Calculated properties

DFT-PBEsol gives SrGeF (R-3m) an elastic-constant Debye temperature T<sub>D</sub> of 330.4 K.

DFT-PBEsol predicts that Cu1 La2 Mg4 Pt1 (No. 38) has an elastic-constant Debye temperature T<sub>D</sub> of 262.9 K.